First-principles data

When Bi₂TaNbO₈ (space group C2, no. 5) is calculated with SG4, the mean electron mass is 1.33 m_e.